Computed values

| Compound | Space group | System | Theory | Result |
|---|---|---|---|---|
| (010) PbHfTi2O8 surface | C2/c | - | band alignment in G0W0 (on r2SCAN's bands) | G0W0 ionization potential 8.62 eV; G0W0 electron affinity of the most stable surface 4.94 eV |
| Ca2Hg5Cd5O10(OH)2Cl2 | R3m | (0001) surface | band alignment in G0W0 (on r2SCAN's bands) | G0W0 ionization potential 9.41 eV; E_vac − E_CBM (G_0W_0) 6.31 eV |
| (001) Li6Nb5WOF35 surface | P1 | - | band alignment in G0W0 (on r2SCAN's bands) | G0W0 ionization potential 12.18 eV; E_vac − E_CBM (G_0W_0) 3.87 eV |
| (100) AlP surface | P4_2/mnm | - | band alignment in G0W0 (on r2SCAN's bands) | G0W0 ionization potential 6.77 eV; G0W0 electron affinity of the most stable surface 3.88 eV |
| (110) HgBeO2 surface | I-4m2 | - | band alignment in G0W0 (on r2SCAN's bands) | G0W0 ionization potential 7.12 eV; G0W0 electron affinity of the most stable surface 5.04 eV |
| Be(HCO3)2 | C2/c | (001) surface | G0W0 from r2SCAN, with the vacuum from r2SCAN | G0W0 ionization potential 10.69 eV; E_vac − E_CBM (G_0W_0) 0.01 eV |
| (110) MgGaIO6 surface | P4_2nm | - | band alignment in G0W0 (on r2SCAN's bands) | G0W0 ionization potential 10.13 eV; G0W0 electron affinity of the most stable surface 6.48 eV |
| (001) Bi2MoO5Cl2 surface | C2/m | - | band alignment in G0W0 (on r2SCAN's bands) | G0W0 ionization potential 9.44 eV; E_vac − E_CBM (G_0W_0) 5.54 eV |